crystal  space group  method  result
BaScIn2  P4/mmm, tetragonal  r2SCAN  electric field gradient V_zz at Ba -11.7 ×10²¹ V/m²; Ba quadrupolar asymmetry parameter η_Q 0.00; magnitude of the Ba quadrupole coupling constant 66.6 MHz; highest-frequency Ba NQR line 33.3 MHz; electric field gradient V_zz at Sc 2.51 ×10²¹ V/m²; Sc quadrupolar asymmetry parameter η_Q 0.00
Ca2Pd4Ga3Al  P-4m2  r2SCAN  electric field gradient V_zz at Ca 0.97 ×10²¹ V/m²; Ca quadrupolar asymmetry parameter η_Q 0.30; magnitude of the Ca quadrupole coupling constant 0.961 MHz; highest-frequency Ca NQR line 0.204 MHz; electric field gradient V_zz at Al -1.41 ×10²¹ V/m²; Al quadrupolar asymmetry parameter η_Q 0.00